Computed values

Within r2SCAN, tetragonal AlRu2O6 (P42/mnm) is found to have an enthalpy of formation of -1.73 eV per atom.

tetragonal Fe7Al (I4/mmm) was studied in r2SCAN+DMFT at 600 K with a fixed double counting, paramagnetic, where its DMFT gap in the paramagnetic phase equals 0.0 eV, its largest equal-time local moment along one axis in DMFT equals 2.55 μ_B and its long-time local moment from DMFT equals 2.23 μ_B.

Experimentally, SrBr2·H2O (Pnma) has a formation enthalpy of -1.779 eV/atom (single crystal, 298 K). orthorhombic SrBr2·H2O (Pnma) was studied in r2SCAN+rVV10, where its enthalpy of formation equals -1.79 eV per atom.

Within r2SCAN, orthorhombic CsMgH3 (Pmmn) is found to have a G of 16 GPa and a Young modulus of 39 GPa.